DFT results

At the drift-diffusion with the PBEsol/HSE06 barrier level, the TiN/HfO2 (2.2 nm)/SiO2 (0.7 nm) stack with 1 Al and 2 Zr in the cap plane, 3 vacancies in the oxygen plane, 4 vacancies in the contact plane and 2 O in the second plane shows a gate-source threshold voltage of -0.170 V.